{"compound": "scission of surface-bound (CH3)2NNH2 into surface-bound N(CH3)2 and NH2 on Mo(110) predosed with O to 10.7 atoms/nm²", "system": "slab area 1.12 × 10⁻¹⁴ cm² per cell", "method": "harmonic transition-state theory on rev-vdW-DF2", "remark": "this method missed its lab check on clean surfaces' barriers; the layer has a lower arrangement that the search missed; any barrier to entering the layer is left out", "log10 of the probability of reaction per impinging gas molecule at 300 °C, provided the layer does not block it": 0.0}
{"compound": "AlCl3(ads) → AlCl2(ads) + Cl(ads) on Al3Ti(110) (Al termination, F precoverage 15.0 nm⁻²)", "system": "slab area 1.4 × 10⁻¹⁴ cm² per cell", "method": "harmonic transition-state theory on r2SCAN+rVV10//rev-vdW-DF2", "remark": "the same calculation in rev-vdW-DF2 missed its lab check on clean surfaces' barriers; the saddle has no imaginary mode on a rigid slab; the surface itself rearranges; counts from the reactant's rearranged layer; may include a further rebuilding of the surface; any barrier to entering the layer is left out; may be too fast, as any rise to the separated fragments isn't counted", "log10 of the probability of reaction per impinging gas molecule at 300 °C, provided the layer does not block it": -0.9}